{"formula": "orthorhombic SnSe", "sg": "Pnma", "case": "shear strain of +2.4% between the [001] and [100] directions", "xc": "GW (G0W0 from PBE)", "remark": "doubtful", "theoretical electronic band gap [eV]": 0.89, "experiment": "unstrained SnSe (α, Pnma): band gap = 0.86 eV"}